At the MACE-MPA-0+D3(BJ) (machine-learned potential) level, Ga3AsSb2 (I-4m2) (+2.4% uniaxial strain along [001], other dimensions held) (remark: without LO-TO splitting) shows a top zone-centre optical mode of 228 cm-1.